{"formula": "Ag2Mg2Sr", "sg": "I4/mmm, tetragonal", "xc": "PET-OMat-S (machine-learned potential)", "bulk modulus K [GPa]": 37}